Within MS-PBEl, mercury incorporated on the zinc sublattice in stannite CuZn2InS4 [I-42m, No. 121] (1 out of 8) (remark: doubtful: it includes the strain energy of another functional's geometry) is found to have a substitution energy of 1.39 eV.